| Formula | Space group | Case | Method | Remark | Franck–Condon shift dFC in charge state 0, from the geometry of charge state -1 [eV] | Franck–Condon shift dFC in charge state -1, from the geometry of charge state 0 [eV] |
|---|---|---|---|---|---|---|
| HfO2 | Pca21 | vacancy of Hf, net spin 0 μB at charge 0 and 1 μB at charge -1 | HISS | the same atoms are lower as another defect; a lower electronic state was found; such values missed their lab check | 3.08 | 4.59 |